DFT results

γ2-Al8Mn5 [R3m, No. 160]
functional: r²SCAN
B_0: 87 GPa

aluminum telluride (Al2Te3) [R-3m, No. 166]
functional: r²SCAN+D4
exfoliation energy: 14.7 meV/Å^2
exfoliation energy without dispersion correction: 3.52 meV/Å^2